compound  space group  system  theory  remark  result  lab value
monoclinic GeSiS4  No. 14  -  r2SCAN  -  density 2.28 g/cm³; energy above competing phases -3 meV/atom; cohesive energy 3.98 eV/atom  -
Cu5Zn8  I-43m  -  r²SCAN+rVV10  -  elongation of the equilibrium shape 1; flatness of the equilibrium shape 1; mean surface energy of the equilibrium shape 1.672 J/m²; formation energy of a 5 nm particle 0.035 eV per atom; sphericity of the equilibrium shape 0.97  -
KIrS2  R-3m  -  HSE06  -  calculated band gap 2.33 eV  -
Ca16Mg7CrBi16  P1  -  r²SCAN+rVV10  -  bulk modulus 34 GPa  -
tetragonal potassium tetraperoxotantalate  No. 121  -  r²SCAN+rVV10  -  energy of formation -1.62 eV per atom  -
trigonal Na2BaMnV2O8  No. 147  -  r²SCAN+U  the magnetic order is undecided  largest atomic moment 4.18 μB; magnetisation 0.30 T; lead of parallel spins over the best other order 0.0 meV per magnetic atom  -
Ag5I4Cl  R3m  -  HSE06  -  calculated band gap 2.21 eV  -
rhombohedral Pb7BeSn24Te32  No. 160  -  HSEsol  -  density 6.88 g/cm³; energy above competing phases 18 meV/atom  -
elpasolite Cs2LiLaCl6  Fm-3m  -  r²SCAN+rVV10  -  density 3.47 g/cm³; energy above competing phases 14 meV/atom; cohesive energy 4.06 eV/atom  Cs2LiLaCl6 (elpasolite, Fm-3m): density 3.3 g/cm³ (single crystal, Ce-doped)
B3 aluminum arsenide  -  start: r²SCAN, carriers: holes  G0W0 from r²SCAN  -  hole mass by G0W0, in the lightest direction 0.58 mₑ; hole mass by G0W0, in the heaviest direction 0.58 mₑ; assured density-of-states mass of the holes by G0W0 0.99 mₑ; complexity factor of the holes by G0W0 2.2; assured complexity factor of the holes by G0W0 2.2  -
monoclinic lanthanum beryllate  No. 15  -  r2SCAN  -  energy of formation -3.36 eV per atom  -
NaLaPdO3  C2/m  (001) surface  r2SCAN  -  ionization potential 3.69 eV  -